Calculated properties

Calculations on Cd substituting for Zn (site 2 of 2) in HgZnTe2 in P2 (1 in 6) with DFT (PBEsol) yield a substitution energy E_sub of 0.07 eV.